| crystal | symmetry | method | CIELAB lightness L* | colour parameter a* | b* | CIE 1976 a,b chroma |
|---|---|---|---|---|---|---|
| Y3RhPd2InSn2 | Amm2 | DFT-r2SCAN | 74 | 0.00 | 0.00 | 0.00 |
| SrMg2In | Cmcm | DFT-r2SCAN | 81 | 0.00 | 2 | 2 |
| V2Rh3Ir3 | Pm | DFT-r2SCAN | 87 | -1 | -2 | 2 |
| Zr2Ti3Ru | R-3m | DFT-r2SCAN | 81 | -4 | 1 | 4 |
| CaPdGa2 | Cmcm | DFT-r2SCAN | 77 | 5 | -2 | 6 |
| Pd6Ge2Sb | P-62m | DFT-r2SCAN | 81 | -2 | 5 | 5 |
| Pd4Pt5Zn | P4/mmm | DFT-r2SCAN | 88 | 0.00 | 4 | 4 |
| ordered Hf0.5Zr0.5Cu3 | Pmm2 | DFT-r2SCAN | 76 | 3 | 0.00 | 3 |
| La2Ag3Au4 | Fmmm | DFT-r2SCAN | 78 | 2 | 8 | 8 |
| HfRh4Zn2Ge | P4/mmm | DFT-r2SCAN | 77 | -4 | 1 | 5 |
| Sr2GaSn3 | Pmm2 | DFT-r2SCAN | 76 | -5 | 5 | 7 |
| CaRh2Al2 | P4/nmm | DFT-r2SCAN | 82 | 1 | 2 | 3 |
| YPt3Zn2 | P63/mmc | DFT-r2SCAN | 77 | 5 | 7 | 8 |
| SrSn4 | Imma | DFT-r2SCAN | 89 | -1 | 2 | 2 |
| Ba2Ag5Al5 | Amm2 | DFT-r2SCAN | 80 | 1 | 0.00 | 1 |
| Ta4MnCo | I422 | DFT-r2SCAN | 80 | 1 | 4 | 4 |